Simulation summary

Formula; Case; Functional; Remark; Quadrupole coupling C_Q of ¹⁷O [MHz]
a-InGaZnO4 (low density, 5.53 g/cc); O atom (bonded to 1 Ga and 2 Zn at 1.80 to 1.95 Å), no defects, quench #5; r2SCAN with semicore states; "such values missed their lab check; a learned potential made the glass"; 5.11